formula, space group, theory, remark, formation energy referenced to the C2 phases of Hf2GeSi3 and Zr2GeSi3 [meV per atom]
ordered Hf0.5Zr0.5Ge0.5Si1.5, "C2, monoclinic", r²SCAN, doubtful: it includes the strain energy of another functional's geometry, 0.833